Computed values

NaTa2CN2 (P-3m1) was studied in r2SCAN, from the optical spectrum, where its plasma energy of the free electrons equals 3.85 eV.

SrSc<sub>4</sub>O<sub>6</sub> (#12) was studied in r2SCAN, from the optical spectrum, where its plasma energy of the free electrons equals 2.65 eV.

Within r2SCAN+rVV10, from the optical spectrum, NaCuMo<sub>2</sub>N<sub>4</sub> (#166) is found to have a plasma energy of the free electrons of 3.33 eV.

Within r2SCAN, from the optical spectrum, ThCr2Si2-type LaNi<sub>2</sub>As<sub>2</sub> is found to have a plasma energy of the free electrons of 4.22 eV.